Simulation summary

r2SCAN+rVV10 shifted to the HSE06 gap predicts that Pr(ClO3)3·2H2O (space group P212121) (remark: 4f levels left out) has a threshold energy for direct absorption of 1 per micrometer of 7.01 eV, a computed optical absorption onset relative to Eg of 0.04 eV, a threshold energy for direct absorption of 10 per micrometer of 7.32 eV, an α at 589 nm (direct transitions only) of 0.00 per μm and an ideal solar cell efficiency η (thickness L = 0.5 μm, direct absorption) of 0.0 %.
r2SCAN+rVV10 shifted to the HSE06 gap predicts that C22H28Cl6O2Sn2 (space group P-1) has a threshold energy for direct absorption of 1 per micrometer of 3.67 eV, a computed optical absorption onset relative to Eg of 0.05 eV, a threshold energy for direct absorption of 10 per micrometer of 3.87 eV, an α at 589 nm (direct transitions only) of 0.00 per μm and an ideal solar cell efficiency η (thickness L = 0.5 μm, direct absorption) of 0.6 %.